Computed values

Q: What does DFT (PBEsol) give for La substituting for Sr in Ba3SrPt [R-3m] (1 in 7) (remark: doubtful)?
A: The D(E) averaged from about 0.4 eV below to about 0.4 eV above EF is 0.969 states/eV per atom.

Q: What does HSE06 hybrid DFT give for O₆PbSc₂Zr [#31]?
A: The cell length a is 7.904 Å, the length of lattice vector b is 5.776 Å and the c-axis lattice parameter is 5.461 Å.

Q: What does HSE06 hybrid DFT give for KO₃Zr [#12] (remark: doubtful: two programs disagree under PBEsol)?
A: The cell length a is 11.14 Å.

Q: What does DFT (PBEsol) give for a Ga-on-Ni substitution in MgNNiRh₂ [#123] (substitution level 1/6)?
A: The D(E) averaged from about 0.4 eV below to about 0.4 eV above EF is 0.554 states/eV per atom.

Task: estimate the r2SCAN meta-GGA result for Ir₄S₃Sb₄Se [#146].
Answer: mh* (harmonic average over directions) 0.475 m0 and excess enthalpy over a mechanical mixture of P213 IrSbSe and P213 IrSbS 8.743 meV atom⁻¹

Q: What does vdW-DF2 give for Cl₄CuSr [#140] (remark: doubtful: so small a gap may close between the k-points)?
A: The median energy of optical transitions is 7.579 eV.

Task: estimate the r2SCAN meta-GGA result for a Zn-on-Li substitution (site 1 of 2) in BeLi₂Se₄Si [#82] (doped with 6.25% zinc).
Answer: cell length a 5.763 Å, c-axis lattice parameter 10.13 Å, mean dopant-site bond length (CN = 4) 2.486 Å and relative change in volume per atom -0.175 %

Q: What does r2SCAN meta-GGA give for the (001) face of CaF₆Ti [#225] (12.3 Å thick film)?
A: The calculated minimum direct band gap is 5.143 eV.

Q: What does r2SCAN meta-GGA give for the (001) face of Ni₄P₂Yb [#136] (3.5 Å thick film)?
A: The WF is 4.0 eV.

Task: estimate the r2SCAN meta-GGA result for Ti2Te3 [C2/m].
Answer: E_form -0.8 eV per atom

Q: What does DFT (PBEsol) give for the (001) face of AuSn [#62] (5.6 Å thick film)?
A: The calculated E_gap is 0.0 eV.
Experimentally, bulk AuSn (B8_1, P63/mmc) has a band gap of 0 eV (a metal, no gap).

Task: estimate the r2SCAN meta-GGA result for a neutral In-on-Sb antisite defect in InPd₆Sb [#123] (supercell of 32 atoms).
Answer: D(E) averaged from about 0.4 eV below to about 0.4 eV above EF 0.550 states/eV per atom

Q: What does r2SCAN meta-GGA give for Ba substituting for Ac in Li2AcBS4 [I-42m] (1 in 4)?
A: The cell length a is 6.385 Å, the c-axis lattice parameter is 7.555 Å, the mean dopant-site bond length (CN = 8) is 3.182 Å and the relative change in volume per atom is 1.423 %.

Q: What does DFT (PBEsol) give for a neutral Te-on-Se antisite in Cd4SSeTe2 [P-4m2] (32-atom cell, from the pure elements)?
A: The defect formation energy is 0.4 eV.

Q: What does PET-OMat-S (machine-learned potential) give for CrNb₂Ru₃ [#166]?
A: The arithmetic mean of the Voigt and Reuss shear moduli is 61.57 GPa, the aggregate Young's modulus Y (VRH) is 169.7 GPa, the elastic stiffness c11 is 341.4 GPa, the elastic stiffness c12 is 181.7 GPa, the elastic stiffness c13 is 176.6 GPa and the elastic stiffness c33 is 331.1 GPa.

Task: estimate the r2SCAN meta-GGA result for the (100) face of CdPb₄S₅ [#87] (9.2 Å thick film).
Answer: γ_surf 0.4 J/m²

Task: estimate the TM result for a neutral Al monovacancy in AlCa₃Mg₂ [#65] (supercell of 36 atoms).
Answer: D(E) averaged from about 0.4 eV below to about 0.4 eV above EF 0.717 states/eV per atom

Task: estimate the PET-OMat-S (machine-learned potential) result for Ag2GeS2Se [Cmc21].
Answer: V/N 24 Å3/atom

Q: What does r2SCAN meta-GGA give for a (110) thin film of Al₂Ca₄N (about 8 Å thick, orientation given in the ordered crystal's axes, with barium in place of the outermost calcium)?
A: The WF is 2.1 eV.

Task: estimate the r2SCAN meta-GGA result for Mg substituting for Sn in pyrite-type SnO2 [Pa-3] (1 in 16).
Answer: cell length a 5.100 Å, mean dopant-site bond length (CN = 6) 2.101 Å and relative change in volume per atom -0.063 %

Task: estimate the BLYP result for the (110) face of PdTi₅ [#123] (8.2 Å thick film) (remark: doubtful: it includes the strain energy of another functional's geometry).
Answer: γ_surf 1.2 J/m²

Task: estimate the r2SCAN+SOC result for a Na-on-Li substitution in AsCuLi₂ [#164] (substitution level 1/36) (remark: doubtful: it includes the strain energy of another functional's geometry).
Answer: substitution energy E_sub 0.7 eV

Task: estimate the r2SCAN meta-GGA result for a neutral As monovacancy in AsAuPd₅ [#123] (28 atoms per supercell, pure elements as reference).
Answer: defect formation energy 3.0 eV

Task: estimate the r2SCAN meta-GGA result for a Hg-on-Al substitution in beta1-AlCu₃ (substitution level 1/8).
Answer: cell length a 5.818 Å, mean dopant-site bond length (CN = 8) 2.602 Å and relative change in volume per atom 1.873 %